Crystal & Space group & Theory & CBM effective mass [mₑ] \\
\hline
AsHSe2 & P-1, No. 2 & r²SCAN+rVV10 & 0.26 \\
C8H12Ag2N4O6S & C2/c, No. 15 & r²SCAN+rVV10 & 1.80 \\
SrFe2(PO4)2·2H2O & C2/m, No. 12 & r²SCAN+U & 33.00 \\
C10H12Br4CuN2 & C2/c & r²SCAN+rVV10 & 33.00 \\
MnPbKCl6 & C2/c, No. 15 & r²SCAN+U+rVV10 & 6.80 \\
Mg7CaSi8O24 & P1, No. 1 & r²SCAN & 0.45 \\
Cr5InSe8 & Cm, No. 8 & r²SCAN & 1.40 \\
TlSO3Cl & R-3m, No. 166 & r²SCAN & 1.50 \\
SnLi6I8 & Fm-3m, No. 225 & r²SCAN+rVV10 & 0.43 \\
MnCoO3 & C2/m, No. 12 & r²SCAN+U & 2.00 \\
ScY3Na4S8 & R-3m, No. 166 & r²SCAN & 0.80 \\
V2AgNaO4F4 & P2/c, No. 13 & r²SCAN & 18.00 \\
BaMoF5 & C2/c & r²SCAN+U & 1.20 \\
TaCrAlO6 & P42nm, No. 102 & r²SCAN+U & 5.70 \\
BiAgS2 & C2/c, No. 15 & r²SCAN & 0.52 \\
ZnMgLi2As2 & P-4m2, No. 115 & r²SCAN & 0.28 \\